Simulation summary

Crystal	System	Method	Remark	Result
amorphous indium gallium oxide with an atomic In:Ga ratio of 1:1	O atom (neighbours Ga at 1.83 Å (which has 4 O), In at 2.14 Å (4 O), In at 2.17 Å (6 O); 2.18 Å from the defect) at an O vacancy (charge +2; the missing O was bonded to 1 In and 2 Ga; nearest metals Ga at 2.3 Å, Ga at 2.3 Å, Ga at 2.6 Å, Ga at 2.8 Å and In at 3.1 Å), smeared by 1 eV, energy axis anchored to the peak position measured for ZnO	r²SCAN with half a core hole	such values missed their lab check; a learned potential made the glass	onset of the O K-edge absorption (where the cross-section reaches 0.25 Mb) 531.92 eV; centroid of the O K-edge absorption (over 528 to 548 eV) 538.47 eV; peak energy of the O K-edge absorption (1st of 5 peaks) 533.4 eV; peak energy of the O K-edge absorption (2nd of 5 peaks) 535.4 eV; peak energy of the O K-edge absorption (3rd of 5 peaks) 537.3 eV; peak energy of the O K-edge absorption (4th of 5 peaks) 539.3 eV
non-crystalline InGaZnO4 formed by cooling at 3 kelvin per picosecond	mean spectrum of 8 random O atoms, sample 3, generated by quenching, no defect introduced, smeared by 1 eV, energy axis anchored to the peak position measured for ZnO	r²SCAN with a full core hole	such values missed their lab check; a learned potential made the glass	onset of the O K-edge absorption (where the cross-section reaches 0.25 Mb) 532.21 eV; centroid of the O K-edge absorption (over 528 to 548 eV) 538.66 eV; peak energy of the O K-edge absorption (the only peak) 534.7 eV
amorphous In-Ga-Zn oxide (In:Ga:Zn = 10:1:1)	O atom (neighbours In at 2.08 Å (which has 5 O), In at 2.17 Å (5 O), In at 2.31 Å (6 O), In at 2.42 Å (6 O); 2.47 Å from the defect) at an O vacancy (charge +2; the missing O was bonded to 4 In; nearest metals In at 2.3 Å, In at 2.4 Å, In at 2.4 Å, In at 2.8 Å and In at 3.4 Å), 1 eV broadening, energy scale calibrated to ZnO's measured peak	r²SCAN with a full core hole	such values missed their lab check; a learned potential made the glass	onset of the O K-edge absorption (where the cross-section reaches 0.25 Mb) 530.56 eV; centroid of the O K-edge absorption (over 528 to 548 eV) 538.38 eV; peak energy of the O K-edge absorption (1st of 4 peaks) 533.7 eV; peak energy of the O K-edge absorption (2nd of 4 peaks) 538.5 eV; peak energy of the O K-edge absorption (3rd of 4 peaks) 541.8 eV; peak energy of the O K-edge absorption (4th of 4 peaks) 546.9 eV
amorphous 3:1:2 indium-gallium-zinc oxide	O atom (neighbours Zn at 1.91 Å (which has 4 O), Zn at 1.96 Å (4 O), In at 2.21 Å (6 O), In at 2.37 Å (6 O)), sample 2, generated by quenching, no defect introduced, smeared by 1 eV, energy axis anchored to the peak position measured for ZnO	r²SCAN with a full core hole	such values missed their lab check; a learned potential made the glass	onset of the O K-edge absorption (where the cross-section reaches 0.25 Mb) 531.93 eV; centroid of the O K-edge absorption (over 528 to 548 eV) 538.27 eV; peak energy of the O K-edge absorption (1st of 3 peaks) 533.8 eV; peak energy of the O K-edge absorption (2nd of 3 peaks) 537.1 eV; peak energy of the O K-edge absorption (3rd of 3 peaks) 544.8 eV
amorphous 4:1:1 indium-gallium-zinc oxide	hydroxyl's O at interstitial H (charge +1)	r²SCAN with a full core hole	such values missed their lab check; a learned potential made the glass; some sites aren't minima in HSE06; some sites include a lasting rearrangement of the glass	onset of the O K-edge absorption (where the cross-section reaches 0.25 Mb, with 1 eV broadening, calibrated to ZnO's measured peak, mean over 16 sites) 533.27 eV; onset of the O K-edge absorption (where the cross-section reaches 0.25 Mb, with 1 eV broadening, calibrated to ZnO's measured peak, lowest of 16 sites) 532.78 eV; onset of the O K-edge absorption (where the cross-section reaches 0.25 Mb, with 1 eV broadening, calibrated to ZnO's measured peak, highest of 16 sites) 534.05 eV; scatter (1σ) of the onset of the O K-edge absorption (over 16 sites) 0.33 eV; onset of the O K-edge absorption (where the cross-section reaches 0.25 Mb, with 1 eV broadening, calibrated to ZnO's measured peak, mean over the 3 sites where it's bonded to 2 In) 532.95 eV; onset of the O K-edge absorption (where the cross-section reaches 0.25 Mb, with 1 eV broadening, calibrated to ZnO's measured peak, mean over the 5 sites where it's bonded to 2 In and 1 Zn) 533.22 eV